{"formula": "gallium nitride (GaN)", "case": "Mn(Ga)–Be(Ga) center, charge -1, spin 2, about Cs symmetry, nucleus: Ga with 4 N at 1.93 to 1.95 Å, 3.19 Å from the atom with the most spin, mean of 2 alike", "xc": "HSE06", "remark": "the isotropic part lacks core polarization", "smallest-magnitude principal value of the ⁶⁹Ga hyperfine tensor [MHz]": 9.21, "middle principal value of A(⁶⁹Ga) by magnitude [MHz]": 10.3, "largest-magnitude principal value of the ⁶⁹Ga hyperfine tensor [MHz]": 12.0}